crystal & system & functional & remark & segregation energy from a substitutional site in bulk Ir (negative if bound) [eV] \\
\hline
tantalum at the Σ5 (310)[001] symmetric tilt grain boundary in fcc iridium & substituting for Ir 1.8 Å from the boundary plane, one solute atom per 0.94 nm² & r²SCAN & this method missed its lab check & 0.23 \\